Within mBEEF, CaRhSi(100) (P4/nmm) (t_film = 10.2 Å) is found to have a work function of 3.49 eV.
Within DFT (PBEsol), the (110) surface of Mg3Ir2Ag (P4/mmm) (4.5 Å film) (remark: doubtful) is found to have a density of states within about 0.2 eV of the Fermi level of 0.920 states/eV per atom.
Ga-site Ge in Ta10Ga6N (P-31m) (substitution level 1/12) was studied in r²SCAN+SOC (remark: doubtful: the average over energy may be far from the value at the Fermi level itself, and can even change the other way), where its density of states within about 0.4 eV of the Fermi level equals 0.332 states/eV per atom.
SnHg3Se4(010) (Pmn2_1) (t_film = 15.0 Å) was studied in hybrid DFT (HSE06), where its theoretical band gap equals 1.39 eV.
Ca4Se3(10-11) (R-3m) (t_film = 7.1 Å) was studied in DFT (r2SCAN), where its work function equals 3.65 eV.
The (010) surface of SrLaCuSe3 (P21/m) (8.2 Å film) was studied in PET-OMAD-S (machine-learned potential), where its surface energy equals 0.62 J/m².
A (110) slab of PdAuIn2 (≈12 Å thick, In → Sb substitution at the outermost In sites) was studied in HISS (remark: doubtful), where its density of states within about 0.2 eV of the Fermi level equals 0.209 states/eV per atom.
BaNiGa2(11-20) (R-3m) (t_film = 10.4 Å) was studied in r²SCAN-L (remark: doubtful: it includes the strain energy of another functional's geometry), where its surface energy equals 0.78 J/m².
Within PBE0, ordered Cd0.5Hg0.5Te (Pmn2_1) (remark: doubtful: it includes the strain energy of another functional's geometry) is found to have an energy of mixing from CdTe and HgTe in the P42/mnm structure of -0.168 meV/atom.
Within MACE-MPA-0 (machine-learned potential), Ta5Ni8 (R-3m) (remark: without LO-TO splitting) is found to have a highest zone-center phonon frequency of 328 cm⁻¹.
Within DFT (PBEsol), a neutral Pb vacancy (site 1 of 2) in PtNiPb2O6 (R3) (40 atoms per supercell, pure elements as reference) (remark: not the ground state) is found to have a formation energy of 2.88 eV.
A (110) slab of Ta3In (≈7 Å thick, In → Mg substitution at the outermost In sites) was studied in hybrid DFT (HSE06), where its theoretical band gap equals 0.00 eV.